Calculated properties

When an O atom (neighbours Ga at 1.86 Å (which has 4 O), Ga at 1.86 Å (4 O), In at 2.11 Å (5 O)) in low-density a-InGaZnO4 (ρ = 5.24 g/cm³) (undefected host, quenched structure no. 1, broadening width 1 eV, energies corrected to reproduce the experimental peak in ZnO) is calculated with r2SCAN with half a core hole (remark: such values missed their lab check; a learned potential made the glass), the oxygen K-edge photoabsorption onset (defined by σ reaching 0.25 Mb) is 532.31 eV, the O K-edge XAS centroid (528–548 eV) is 539.16 eV, the photon energy of the 1st of 2 absorption maxima at the oxygen K edge is 534.5 eV and the O K-edge NEXAFS peak energy (2nd peak out of 2) is 538.5 eV.